{"formula": "monoclinic hafnium oxide", "case": "defect pair of Nb replacing Hf and Sn replacing Hf, charge -2, spin 1/2, about C1 symmetry, nucleus: Hf with 7 O at 2.06 to 2.26 Å, 3.42 Å from the atom with the most spin", "xc": "r²SCAN on HSE06 geometries", "remark": "hardly checked against measurements for such a metal; the isotropic part lacks core polarization", "¹⁷⁷Hf Fermi contact hyperfine interaction [MHz]": 7.23, "¹⁷⁷Hf dipolar HFC A_dip (A∥ = A_iso + 2A_dip) [MHz]": 0.23}